Calculated properties

Ir₃PtCu [R3m], under an applied pressure of 2.5 GPa | GGA-PBEsol | density of states within about 0.2 eV of the Fermi level: 1.124 states/eV per atom